| Compound | Case | Functional | Remark | net Mo deposition per ALD cycle at 100 °C [atoms/nm²] | net Mo deposition per ALD cycle at 200 °C [atoms/nm²] | net Mo deposition per ALD cycle at 300 °C [atoms/nm²] |
|---|---|---|---|---|---|---|
| AB-type thermal ALD of Mo on Mo(110) (A = Mo(PhMe)2, B = H2O2) | doses: 10 Pa for 2 s then 100 Pa for 10 s, with 5 s purges | a mean-field microkinetic model on r2SCAN+rVV10//rev-vdW-DF2 (worse than guessing on published processes) | this model missed its lab check; depends on steps whose barriers are unknown; the model has no sink for the precursor's carbon, so any that stays limits growth; saturation is unsure, as dense layers rebuild the surface; no growth of Mo, with solid MoO2 favoured; that may be false, as this functional puts deposition too far uphill; the lack of growth may be false, as a ligand can't leave in the model | 0.00 | 0.00 | 0.00 |